Simulation summary

- trigonal Pt₂SSe₂Te [P3m1], chlorine replacing tellurium, 11.1% Cl doping: r²SCAN (remark: doubtful) density of states within about 0.4 eV of the Fermi energy 0.240 states/eV per atom
- tetragonal La₂AuAgSb₄ [P4̄m2], copper replacing silver, 1 out of 4: GGA-PBEsol density of states within about 0.4 eV of the Fermi energy 0.289 states/eV per atom
- trigonal ThIrGa [P31m]: r²SCAN+SOC density of states within about 0.4 eV of the Fermi energy 0.584 states/eV per atom
- hexagonal MnPdSi [P6̄2m]: LDA density of states within about 0.4 eV of the Fermi energy 0.545 states/eV per atom, degree of spin polarisation around E_F -43.06 %, maximum local spin moment 2.912 Bohr magnetons